DFT results

crystal	space group	system	functional	electronic density of states near the Fermi level (within about 0.2 eV) [states/eV per atom]
In3AlNAs3	Pmm2	under an applied pressure of 2 GPa	PBEsol+D3(BJ)	0.039
Hf2Nb2N3	Imm2	cell parameters taken from Hf2W2N3	HSE	0.302